Computed values

DFT (r2SCAN) gives NaY₃SiS₇ in P6₃, No. 173 an energy of formation of -1.85 eV per atom.
r2SCAN+rVV10 gives the barium indium antimonide BaIn₂Sb₂ in P-6m2, No. 187 an energy of formation of -0.64 eV per atom.
DFT (r2SCAN) gives zirconium tin carbide MAX phase an energy of formation of -0.88 eV per atom.
r2SCAN+D4 gives ScCO3(OH) in P-1 an energy of formation of -2.17 eV per atom.